Task: estimate the r2SCAN+SOC result for Bi_Ta (site 2 of 2) in Ta₂WMoN₄ in P2/m, monoclinic (1 in 8).
Answer: density of states within about 0.4 eV of the Fermi energy 0.380 states/eV per atom

Task: estimate the DFT-HSE06 result for Pt_Sn in A15 niobium stannide in Pm-3n, cubic (1 in 8).
Answer: density of states within about 0.4 eV of the Fermi energy 0.864 states/eV per atom

Q: What does PET-OMAD-S (machine-learned potential) give for CsBr2 in C2/m?
A: The arithmetic mean of the Voigt and Reuss shear moduli is 3.37 GPa, the Young's modulus E in the Hill approximation is 9.04 GPa, the ν_VRH is 0.342, the longitudinal wave speed cL in a polycrystal is 1.956 km s⁻¹, the vt (polycrystal) is 0.959 km s⁻¹ and the θD from the mean sound velocity is 90.66 K.

Task: estimate the mBEEF result for Th2N2S in P-3m1.
Answer: calculated widest DOS gap near the Fermi level EF 1.915 eV and calculated ε(lowest unoccupied) − ε(highest occupied) 1.915 eV

Task: estimate the DFT-HSE06 result for MgAlGaSnAs₄ in I-4, tetragonal.
Answer: compression modulus 64 GPa

Task: estimate the HISS result for the (110) Co₃Pt₄Cu surface in P4/mmm, tetragonal (9.5 Å film) (remark: doubtful: the cells may be in different spin or electronic states, so their differences needn't come from the stated change).
Answer: density of states within about 0.2 eV of the Fermi energy 0.238 states/eV per atom, spin polarization around the Fermi energy -14.55 % and maximum local spin moment 2.626 μ_B

Q: What does rVV10 give for a neutral S vacancy (site 1 of 5) in Mo3ReS5Se3 in Cm (24-atom cell)?
A: The density of states within about 0.4 eV of the Fermi energy is 0.404 states/eV per atom.

Task: estimate the DFT-r2SCAN result for wurtzite zinc monoxide in P6₃mc, hexagonal.
Answer: arithmetic mean of the Voigt and Reuss shear moduli 42.00 GPa, Young's modulus E in the Hill approximation 115.2 GPa, C11 209.9 GPa, C12 128.8 GPa, C13 113.2 GPa and C33 221.1 GPa
Experiment gives it a shear modulus of 45.5 GPa (single crystal, 298 K), a Young's modulus of 123.5 GPa (polycrystal, 298 K), a C11 of 209 GPa (zincite, single crystal, 298 K), a C12 of 121.1 GPa (single crystal), a C13 of 101.3 GPa (hexagonal, single crystal, 293 K, ultrasonic) and a C33 of 210.9 GPa (zincite, single crystal, 298 K).

Q: What does DFT-PBEsol give for the (111) Hf₂Co₆B surface in Fm-3m, cubic (8.6 Å film)?
A: The density of states within about 0.2 eV of the Fermi energy is 0.972 states/eV per atom, the spin polarization around the Fermi energy is -53.84 % and the maximum local spin moment is 0.694 μ_B.

Q: What does HISS give for a neutral Mg vacancy (10-fold site) in BaMg8Al4 in I4/mmm (52-atom cell)?
A: The density of states within about 0.4 eV of the Fermi energy is 0.338 states/eV per atom.

Task: estimate the DFT-HSE06 result for ZrGe3O8 in P2.
Answer: calculated band-gap energy 4.7 eV

Task: estimate the DFT-HSE06 result for vanadium incorporated on the Ta sublattice in TaMoN in P4/nmm, tetragonal (1 in 8).
Answer: substitution energy 0.6 eV

Task: estimate the DFT-r2SCAN result for LaZnAl in P4/nmm, tetragonal.
Answer: a-axis lattice constant 4.378 Å and lattice constant c 7.363 Å

Q: What does DFT-HSE06 give for the (101) surface of AgZn4 in I4/mmm (8.2 Å film)?
A: The WF is 4.3 eV.

Q: What does DFT-HSE06 give for the (010) Al₂NP surface in Cm, monoclinic (8.7 Å film)?
A: The calculated band-gap energy is 2.0 eV.

Q: What does DFT-PBEsol give for RbCuMnTeS in C222₁, orthorhombic (remark: not the ground state)?
A: The net magnetization is 1.0 μB per atom.